Computed values

Crystal & Space group & Case & Functional & Calculated band gap [eV] \\
\hline
triclinic TaV₂Ir₃Rh₃Co₃ & P1̄ & - & BEEF-vdW & 0.00 \\
hexagonal Mg₃Ru₂PtSn₃(101̄0) surface & P6̄2m & 6.5 Å thick film & HSE & 0.00 \\
Ca3ZnAl3Ge2 & P-62m & (10-10) surface, 12.1 Å film & HISS & 0.00 \\
tetragonal CoNi₅(1 0 1) surface & P4/mmm & 11.9 Å thick film & HSE & 0.00 \\
MgCd2S2Te & P3m1 & (11-20) surface, 6.4 Å film & HISS+SOC & 2.78 \\
Mg4In5Ga & P4/mmm & (101) surface, 12.8 Å film & HSE & 0.00 \\
trigonal Ru₃Ir₂Ni(112̄0) surface & P3m1 & 8.1 Å thick film & GGA-PBEsol & 0.00 \\
orthorhombic TiRuIrSn & Imm2 & - & DFT-LDA & 0.00 \\
tetragonal TaW₄Mo₅(1 0 1) surface & P4/mmm & 6.2 Å thick film & r²SCAN & 0.00 \\
monoclinic ordered Cd₀.₄Hg₀.₆S₀.₄Te₀.₆ & Cm & - & HSE & 0.00 \\
hexagonal Co₆BGe₂ & P6̄2m & - & PBEsol+DMFT & 0.00 \\
rhombohedral Co₄Cu(101̄1) surface & R3̄m & 8.5 Å thick film & DFT-LDA & 0.00 \\
cubic Hf₆Zr₂N(1 1 1) surface & Fm3̄m & 5.1 Å thick film & HSE & 0.00 \\
monoclinic Pt₂Cu₄Al & Cm & - & HSE & 0.00 \\
monoclinic TiMoSe₂Te₂ & C2/m & - & rev-vdW-DF2 & 0.00 \\
orthorhombic Al₃B₂As₅(1 0 0) surface & Imm2 & 7.4 Å thick film & HISS & 1.40 \\